DFT results

At the RPBE-D3//r²SCAN+rVV10 level, atomic Cl adsorbed on fluorinated bixbyite In2O3(111), with 10.1 F per nm² (coverage of 0.56 × 10¹⁴ cm⁻²) (remark: not checked against measurements; distant slab atoms move, so it may depend on the cell's size; one of several forms of this termination) shows an adsorption energy, negative when adsorption is favourable of -0.52 eV and an energy of adsorption from half an isolated Cl₂ molecule of 0.78 eV. According to CCSD(T)//ωB97X-D3(BJ), the ionizing electron–ScCl₂(NCO) collision producing ScCl₂ + NCO⁺ + 2e in the gas phase (remark: not checked against measurements) has a thermodynamic energy threshold E_thr at 0 K of 17.29 eV. According to r²SCAN+rVV10, rutile TiO₂ with 2 Ti replaced by In and 1 oxygen vacancy in a supercell of 8 formula units (minimum-energy arrangement among those tried, cell and ions relaxed to zero stress, Imm2, a ≤ b along the undistorted rutile axes) (remark: this method missed its lab check; undoped rutile TiO2 comes out much too soft) has a frequency of the soft mode polarized along a of 219 cm^-1, a soft TO mode frequency for E ∥ b of 219 cm^-1, a soft-mode frequency ω_s in the c direction of 146 cm^-1, a soft-mode fraction of the ionic dielectric constant along a of 0.41, a relative contribution of the soft mode to the lattice dielectric constant along b of 0.41 and a soft-mode share of the c-axis lattice permittivity of 0.12. At the r²SCAN+rVV10 level, a substrate-free HfO₂ film 3 cation layers thick, cut parallel to the (101) plane of the monoclinic P21/c crystal (clean surface) (remark: not checked against measurements; the film left that phase as it relaxed, and what it became depends on the search) shows a surface excess energy per unit area relative to the parent crystal, averaged over both sides of 1.817 J/m2, a relative energy ΔE referenced to monoclinic P21/c bulk of 1543.9 meV per cation and a size of the vacuum-level shift from one face to the other of 0.00 eV. According to PBEsol ΔSCF on r²SCAN geometries, the oxygen self-interstitial complexed with gallium-site aluminum in ZnGaInO₄ (P2/m) (Ga and Zn ordered in rows, charge +2, atom: Zn with 5 O at 1.94 to 2.29 Å, 2.8 Å from the defect) (remark: such values missed their lab check, which had only other elements) has a Zn 2p core-level shift relative to the perfect crystal of 0.98 eV. According to scalar-relativistic PBE0, an isolated system of one neutral potassium atom and one neutral tantalum atom (lowest-energy electronic solution found, vs. two non-interacting atoms) (remark: not checked against measurements; lacks spin-orbit coupling, which matters here) has a pair interaction energy at an interatomic distance of 2.8 Å of -0.532 eV. According to rev-vdW-DF2, Al(C₂H₅)Cl₂ on Al-terminated Al₃Ti(110) (remark: this method missed its lab check on binding energies) has a Gibbs free energy change on adsorption (harmonic) at 200 °C and 10 Pa of -0.48 eV, a Gibbs free energy change on adsorption (harmonic) at 300 °C and 10 Pa of -0.21 eV and a Gibbs free energy change on adsorption (harmonic) at 400 °C and 10 Pa of 0.06 eV. At the ωB97M-V//ωB97X-D3(BJ) level, the gas-phase dissociative electron attachment e⁻ + Zr(CH2Ph)Cl3 → ZrCl3⁻ + CH2Ph (remark: not checked against measurements; a ground state's spin is unsure) shows a thermodynamic energy threshold E_thr at 0 K of 1.29 eV.